Formula, Space group, System, Method, Magnetic moment [μB/atom]
Zr2Fe3Si, P6_3/mmc, -, HSE06, 0.87
NiCu, R-3m, "(10-11) surface, 8.5 Å film", PBEsol, 0.22
Ti6In2N, -, "(111) film, about 10 Å thick (on the ordered crystal's own axes), with Sc for the outermost In", r²SCAN, 0.56
(100) TaCo4Al3 surface, I4/mmm, d_slab = 6.1 Å, PBEsol, 0.00
Co2Ag2Cu3, C2/m, "(100) surface, 8.5 Å film", optPBE-vdW, 0.50
Ag2RuBr6, R-3, "ultrathin sheet, 1 layer thick", HISS, 0.22
(11-20) RuCo2Ni surface, P-6m2, d_slab = 5.1 Å, HSE06, 1.72
NdCrO4, I41/amd, -, HSE06, 0.67
PrTlTe2, R-3m, -, HSE06, 0.52
Sc4HfZr3Ir4Co4, P-43m, -, PBEsol, 0.22
Hf2Ir2CoNiAlGa, I2_12_12_1, -, PBEsol, 0.14
(100) PtNi8 surface, I4/mmm, d_slab = 7.5 Å, PBEsol, 0.67